DFT results

Q: What does HSE give for a random substitutional alloy of CuAl0.875Ga0.125S2 [I-42d, tetragonal]?
A: The computed energy gap including spin-orbit interaction is 2.95 eV and the computed band-gap bowing is 0.66 eV.

Task: estimate the HSE result for a vacant oxygen site (Va_O) in Ba4Bi2O [I4mm, tetragonal] (remark: further charges may be stable).
Answer: ε(2+/+) − Ev 0.09 eV and Ec − ε(2+/+) 0.98 eV

Task: estimate the r²SCAN result for a BaAuSeF(201) slab [Cmme, orthorhombic] (Ba-terminated, with Se beneath).
Answer: surface energy γ 0.40 J m-2

Q: What does r²SCAN give for an A15 Zr3Au(211) slab [Pm-3n, cubic] (Zr-terminated, with ZrAu beneath)?
A: The E_vac − EF is 3.62 eV.

Task: estimate the HSE06 on a learned potential's paths result for lanthanum diffusing interstitially in t-LaVO4 (ion charge: 3, path: the easiest).
Answer: migration energy 0.07 eV

Task: estimate the r²SCAN result for the (001) surface of Na3In(PO4)2 [C2/m] (ending in half a plane of Na over O, from the bulk band edges).
Answer: IP 5.77 eV

Task: estimate the r²SCAN result for a Sr3Sn2O7(100) slab [I4/mmm, tetragonal] (Sr3Sn2O7-terminated, with Sr3Sn2O7 beneath).
Answer: computed surface band gap 1.82 eV

Task: estimate the r2SCAN+rVV10 with HSE06 band edges result for zinc-site aluminum (Al_Zn) in ordered ZnTe0.5Se0.5 [Cm, monoclinic] (2a site, fractional coordinates 0, 0, 0, growth limit where the defect forms most readily).
Answer: formation energy ΔEf with the Fermi level at the center of the bandgap 0.18 eV